{"compound": "TiMoTe4", "space_group": "P-6m2", "system": "+2% uniaxial strain along [1-100]", "method": "rev-vdW-DF2", "volume [Å^3/atom]": 26.3}
{"compound": "beta-NaFeO2-type MgSiN2", "system": "under +3.6% shear between [001] and [010]", "method": "WC", "effective mass of electrons [m_e]": 0.35}
{"compound": "rhombohedral CuAlTi2O6", "space_group": "R3, #146", "system": "uniaxial [1-100] strain of -2%", "method": "rigid-ion Morse (force field)", "softest optical mode frequency at q = 0 (negative if unstable) [cm^-1]": 110.7}
{"compound": "rhombohedral CsNbO3", "space_group": "R3m, #160", "method": "GW (G₀W₀@PBEsol)", "calculated energy gap [eV]": 5.00}
{"compound": "SnSiO4", "space_group": "Cmmm", "system": "-4.5% biaxial strain in the (100) plane", "method": "DFT (PBEsol)", "lattice parameter along the a axis [angstrom]": 6.417, "lattice parameter b [angstrom]": 6.147, "c-axis lattice parameter [angstrom]": 2.824, "crystallographic density Dx [g/cm³]": 6.285, "mean distance to the closest neighbouring atom [angstrom]": 1.815, "minimum distance from O to its nearest neighbors [angstrom]": 1.780}
{"compound": "orthorhombic Ti3Pt3Ga2B", "space_group": "Amm2, #38", "method": "PET-OMat-S (machine-learned potential)", "formation energy from the elements [eV per atom]": -0.56}
{"compound": "cubic Ti3Sn", "space_group": "Pm-3m, #221", "system": "uniaxial [001] strain of -1.5%", "method": "SevenNet-l3i5 (machine-learned potential)", "remark": "without LO-TO splitting", "highest Γ-point phonon frequency [cm^-1]": 190}
{"compound": "tetragonal CuO", "space_group": "P4_2/mmc, #131", "system": "under biaxial strain of +4.5% in the (100) plane", "method": "DFT (PBE)", "average DOS within approximately ±0.2 eV of the Fermi level [states/eV per atom]": 0.554, "mean Fermi speed [10⁵ m/s]": 3.015}
{"compound": "trigonal W2Mo2S5Se3", "space_group": "P3m1, #156", "system": "under biaxial strain of -1.5% in the (0001) plane", "method": "PBE+D3(BJ)", "volume [Å^3/atom]": 17.8}
{"compound": "W2Mo2S3Te5", "space_group": "Pm", "system": "-0.75% uniaxial strain along [100]", "method": "DFT (LDA)", "harmonic average of the effective mass of holes over crystal directions [m_e]": 2.371}
{"compound": "MoTe2", "system": "nanosheet", "method": "Stillinger-Weber (force field)", "remark": "without LO-TO splitting", "highest Γ-point phonon frequency [cm^-1]": 331}
{"compound": "MoSSe", "space_group": "P63mc", "method": "DFT (LDA)", "volume [Å^3/atom]": 18.1}